Calculated properties

## RbY2Cl7 [Cmmm]
r²SCAN results
density: 2.80 g/cm³
energy above competing phases: 36 meV/atom
cohesive energy: 4.38 eV/atom

## Rb2NaGaBi2 [Ibam]
GGA-PBE results
calculated band gap: 0.09 eV

## ScNiBeN [P4/nmm]
GGA-PBE results
shear modulus: 86 GPa
Young's modulus: 218 GPa

## Ba3Y4O9 [R-3c]
r²SCAN results
density: 5.56 g/cm³
cohesive energy: 6.49 eV/atom